Calculated properties

We ran DD-PBE0 on r2SCAN geometries on an interstitial W atom in organosilicate glass (SiCOH) with 25% CH$_2$ bridges (cell average, taking the minimum-energy configuration from each cell) (remark: not checked against measurements; the glass is a bond-switching model; this method may prefer other sites) and found that its (+2/+3) CTL above the VBM is 1.42 eV, its (+1/+2) CTL above the VBM is 2.97 eV and its (0/+1) CTL above the VBM is 4.01 eV.

When the band of the C-H stretch of CH bonded to two C and Ir (the higher in wavenumber of 2 such; 4 modes per cell) at the reacting site before the step C5H5* + H* → CpH (earlier: CpH dissociates at a bond to H) on bare (111)-oriented Ir (cell area 1.0 nm²) is calculated with PBEsol (remark: such values missed their lab check in r2SCAN+rVV10), the harmonic band position averaged over modes with intensities as weights is 3107 1/cm.

We ran r2SCAN on Pb solute atom at the Σ9 (114) symmetric tilt grain boundary about the [1-10] axis in body-centred cubic Mo (energetically preferred site, 0.84 nm² of boundary area per solute atom) and found that its shortest Pb-Mo distance from the solute is 2.83 Å, its Bader charge on the Pb solute atom is -0.14 e and its atomic volume of the Pb solute (Voronoi) is 20.6 Å^3.

When the aqueous cleavage of the Ti-N bond of Ti(OH)3-NHTi(OH)3 (a cluster model of the oxidised surface of a nitride of Ti) by HF (3 further explicit waters, etchant at 1 mol/L, a path on which the metal first binds the new group) is calculated with LC-ωPBE-D3(BJ)/SMD//B3LYP-D4 (remark: this method missed its lab check; no saddle was found, so a constrained structure stands in for it; includes the metal's uptake of water; the metal may hold too few waters; forms with a further bridge, which can be much lower, were left out), the free energy of the second transition state (Ti–N bond breaking) relative to the isolated reactants at 25 °C is -38.3 kJ/mol.

We ran r2SCAN on the substitutional Mo-Mo pair on Cu sites in Cu (Fm-3m, #225) (supercell with 108 lattice sites) (remark: this method missed its lab check on indium's pairs in Cu and Ag; the interaction reaches far, so further shells and periodic images may matter) and found that its E$_{bind}$ for the most energetically favourable geometry found (positive if bound) is 1.133 eV.

We ran rev-vdW-DF2 on the band of the Al-O stretch of O bonded to Al, Ga and Zn (mixed with the Ga-O stretch of O bonded to Al, Ga and Zn; skeletal bend at Zn bonded to five O; one mode per cell) at the reacting site before the step AlMe2* → AlMe* + Me* (earlier: AlMe3 monomer dissociates at its bond to Me) on adsorbate-free amorphous InGaZnO$_4$ (cell area 1.2 nm²) (remark: one small patch, and a learned potential made the glass) and found that its average length of the stretching bonds is 1.788 Å.

We ran rev-vdW-DF2 on Ru(C2H5)Cp(CO)2 adsorbed on Ru(10-15) precovered with 8.9 CO per nm² (surface cell area 1.69 nm²) and found that its net atoms-in-molecules (AIM) charge of the adsorbate is -0.43 e, its change in surface work function after adsorption is -1.02 eV and its maximum harmonic vibrational wavenumber of the adsorbate is 3195 1/cm.

When substitutional Si replacing one Ti atom at a depth of 0.2 Å beneath the TiN(100) surface is calculated with BEEF-vdW on rescaled rev-vdW-DF2 geometries (remark: the same calculation in rev-vdW-DF2 missed its lab check on pure metals), the substitution energy E$_{sub}$ (Si on the Ti site, elemental solid reference states) is 3.54 eV.

When rock salt Al0.75Sc0.25N with P on 2.08% of the anion sites (fully relaxed Al$_{36}$Sc$_{12}$PN$_{47}$ supercell, one special quasi-random structure) is calculated with PBEsol (remark: the same calculation in r2SCAN+rVV10 missed its lab check), the energy difference from the wurtzite phase, E − E$_{wurtzite}$ is 123.3 meV per formula unit.

We ran r2SCAN+rVV10 on Ge(111), with one Cl on each top Ge atom, after adsorbing 0.8 O per nm² (1.25 nm² cell) (remark: a rebuilt layer, which a real surface needn't reach; this method missed its lab check on level shifts) and found that its E$_{HOMO}$ of the slab's top half (vs. vacuum level) is -6.22 eV and its E$_{CBM}$ − E$_{vac}$ for the slab's top half is -5.43 eV.

When an In atom (bonded to 6 O at 2.04 to 2.35 Å) in amorphous In-Zn-O with In:Zn = 2:1 (pristine, quenched model 6) is calculated with LAK on r2SCAN geometries (remark: such values missed their lab check, which had only other elements; a learned potential made the glass), the indium-115 quadrupolar coupling C_Q is -325 MHz.

When an Y atom inserted into amorphous AlN (net charge +1, mean of the cells) is calculated with r2SCAN (remark: not checked against measurements; a learned potential made the glass; a lower path may be missing), the effective migration barrier over 10 Å, measured from the lowest site is 4.43 eV.

We ran collision-limit rate theory on PW6B95-D3(BJ)//ωB97X-D3(BJ) on the gas-phase ligand exchange Rh(hfac)(CO)2 + SiH3N(CH3)2 → Rh(N(CH3)2)(CO)2 + SiH3OC(CF3)(CHC(CF3)(O)) (hfac: hexafluoroacetylacetonate) (remark: not checked against measurements; no saddle was found, and the real rate may be far lower) and found that its base-10 logarithm of an upper limit to the limiting high-pressure rate constant k$_∞$ in cm³ molecule⁻¹ s⁻¹ at 100 °C is -28.4, its base-10 logarithm of an upper limit to the limiting high-pressure rate constant k$_∞$ in cm³ molecule⁻¹ s⁻¹ at 200 °C is -24.1, its base-10 logarithm of an upper limit to the limiting high-pressure rate constant k$_∞$ in cm³ molecule⁻¹ s⁻¹ at 300 °C is -21.4 and its base-10 logarithm of an upper limit to the limiting high-pressure rate constant k$_∞$ in cm³ molecule⁻¹ s⁻¹ at 400 °C is -19.4.

When the reaction of adsorbed Mo(NH$_3$)Cl$_3$ to form adsorbed Mo(HCl)(NH$_2$)Cl$_2$ at the molybdenum/nitrogen-terminated (001) face of beta-phase Mo$_2$N is calculated with harmonic transition-state theory on RPBE//rev-vdW-DF2 (remark: the barrier may be far too high, as the path may not begin at the reactant's lowest pose; only an estimate, as no saddle converged), the decadic logarithm of the forward rate coefficient in s⁻¹ at 200 °C is -3.1, the decadic logarithm of the forward rate coefficient in s⁻¹ at 300 °C is -0.3, the decadic logarithm of the forward rate coefficient in s⁻¹ at 400 °C is 1.6 and the log10 of the reverse rate coefficient in s⁻¹ at 300 °C is 9.5.

When one H2 molecule in La$_2$Si$_2$O$_7$ in non-crystalline form (at one cell's bottleneck, in a ring of 2 La, 3 Si and 5 O atoms, centred 1.76 Å from the nearest atom of the undisturbed glass, closest contact H to O 1.96 Å) is calculated with r2SCAN on r2SCAN+rVV10 geometries (remark: not checked against measurements; a learned potential made the glass; a structure isn't fully relaxed; the top is approximate, as no saddle converged), the permeation activation energy E$_P$ (maximum along the most favorable pathway through the glass, measured from the free gas) is 1.08 eV and the diffusion activation energy E$_D$ (maximum along the most favourable pathway through the glass, measured from the most stable site) is 0.88 eV.

When the (Sc$_\text{Hf}$–C$_\text{O}$) defect complex in HfZrO$_4$ (Pc, #7) (polar orthorhombic phase, Hf and Zr in alternate (001) planes, charge +1, on the O site with 2 Hf at 2.04 to 2.13 Å and 1 Zr at 2.17 Å, atom: O with 1 C at 1.44 Å, 1 Sc at 2.14 Å and 2 Zr at 2.15 to 2.49 Å, 1.4 Å from the defect) is calculated with r2SCAN ΔSCF (remark: such values missed their lab check; the ground state's spin is unsure), the oxygen 1s core-electron binding energy minus its value at the same site in the defect-free lattice is 1.73 eV, the O 1s core-level shift with respect to the site-averaged pristine bulk value is 1.51 eV, the initial-state O 1s binding-energy shift with respect to the corresponding site in the pristine crystal is 1.58 eV and the ΔE$_B$(O 1s) due to final-state effects (vs. the same site in the pristine host) is 0.15 eV.

When the (F$_\text{i}$–Fe$_\text{Ga}$) defect complex in alpha-GaN (net magnetization 3 μB (q = +1), 4 μB (q = 0), metastable geometry for q = 0) is calculated with HISS (remark: the same atoms are lower as another defect; may be a broken-symmetry spin state; the pair isn't bound at some charges; this method missed its lab check), the (0/+1) CTL above the VBM is 0.36 eV and the (0/+1) CTL below the CBM is 3.70 eV.

We ran HSE06 on Be on B's site next to C on As's site in cubic BAs (F-43m) (in its lowest form at each charge) (remark: not checked against measurements) and found that its lowest eigenvalue of the elastic dipole tensor in charge state 0 (positive for lattice expansion) is -12.4 eV, its intermediate eigenvalue of the elastic dipole tensor in charge state 0 (positive for lattice expansion) is -7.0 eV and its maximum eigenvalue of the elastic dipole tensor P$_{ij}$ for q = 0 (positive = expansive) is -7.0 eV.

When the reaction Si-O-H* + SiMe3(NMe2) → Si-O-SiMe3* + HNMe2 (next cycle's ligand exchange; following O-H* + SiCl4 → O-SiCl3* + HCl and then O-SiCl3* + H2O → O-SiCl2(OH)* + HCl and then O-SiCl2(OH)* + H2O → O-SiCl(OH)2* + HCl and then O-SiCl(OH)2* + H2O → O-Si(OH)3* + HCl; the grafted Si is bonded to one O of the surface) on α-cristobalite SiO2(101) with 4.9 single silanols per nm² (1.63 nm² cell) is calculated with r2SCAN+rVV10, the energy of the slab's highest occupied state with respect to vacuum prior to reaction is -7.95 eV, the vacuum-aligned lowest empty level of the slab before the surface reaction is -1.39 eV and the change in the supercell dipole moment along the outward surface normal from the pre-reaction surface to the TS is 0.19 e Å.

When the ligand transfer F* + Zn(CH3)2 → CH3* + ZnF(CH3), which hands CH3 to a top Al atom (originally bonded to 6 F) on (01-12) surface of α-AlF$_3$ at its hexacoordinate site (1.92 nm² surface cell) is calculated with ωB97M-V//r2SCAN+rVV10 (remark: r2SCAN+rVV10 missed its lab check on barriers; a higher saddle may lie on the way; a lower path may exist; a more strongly bound state lies off this path; the barrier may be largely the molecule's release from another site; the saddle may be that of another motion), the E$_a$,overall (largest rise from any state to a later one, incl. desorption) is 2.09 eV.

We ran ωB97X-D3(BJ) on the gas-phase oxidative addition MoHCp(CO)2 + HI → MoH2CpI(CO)2 and found that its S(products) − S(reactants) at 298 K and 1 bar is -151.2 J/(mol K) and its change in zero-point energy on reaction is 11.6 kJ/mol.

When vacancy-assisted Re migration in ZrB$_2$ (P6/mmm, #191) (Zr-substitutional, in a pair with V_Zr, rich limits at Δμ$_i$ = 0 or zero vacancy formation energy, whichever is reached first, without other compounds) is calculated with r2SCAN (remark: this method missed its lab check; may not be converged with the cell's size; diffusion in real samples may be far faster), the Q with thermal equilibrium vacancies (Zr-rich limit) is 10.10 eV and the Q with thermal equilibrium vacancies (B-rich limit) is 6.90 eV.

We ran ωB97M-V/SMD//B3LYP-D4 on Si-Cl acid hydrolysis of Si(SiH$_3$)$_3$-Cl with H$_3$O⁺ (halogen-etched Si cluster model, aqueous) (2 additional explicit water molecules, 1 M etchant, associative mechanism) (remark: this method missed its lab check; probably too high, as the hydronium must stay beside the bond) and found that its electronic energy of the pre-reaction complex with respect to the separated reactants is -14.6 kJ/mol, its electronic energy of the intermediate (IM, adduct) relative to the separated-reactant asymptote is 12.4 kJ/mol and its relative electronic energy of the product complex (separated reactants set to zero) is 13.6 kJ/mol.

We ran ωB97X-D3(BJ) on the gas-phase protolysis MgCp2 + HI → MgCpI + CpH and found that its activation entropy at 298 K and 1 bar relative to the separated reactants on the singlet surface is -128.9 J/(mol K) and its zero-point energy of the singlet transition state relative to the separated reactants is -1.1 kJ/mol.